Compound & Symmetry & Method & Result \\
\hline
Fe7Co & Im-3m & PBE & formation enthalpy -0.02 eV per atom \\
trigonal InSc$_{2}$N$_{3}$ & P-3m1, #164 & PW91 & cell volume per atom 12.1 Å³/atom \\
trigonal Mg$_{2}$AsI & P3m1, #156 & PBEsol & computed direct band gap 1.567 eV \\
Hf2Co21C6 & Fm-3m & PBE & lattice parameter along the a axis 10.44 angstrom \\